We ran PBE+D3(BJ) on TiCl4 [P2/c] (cell parameters taken from HfCl4) and found that its total (electronic + ionic) dielectric constant is 6.8. We ran DFT (PBEsol) on NbCoSn [F-43m] (+0.75% biaxial strain in the (001) plane) (remark: doubtful) and found that its total (electronic + ionic) dielectric constant is 36.1. When LuOCl [P4/nmm] is calculated with DFT-LDA, the total (electronic + ionic) dielectric constant is 16.7. When α-quartz SiO2 [P3221] (-1.5% uniaxial strain along [1-100]) is calculated with DFT (PBEsol), the total (electronic + ionic) dielectric constant is 4.7. Experiment gives unstrained SiO2 (quartz, P3121) a static permittivity of 4.52.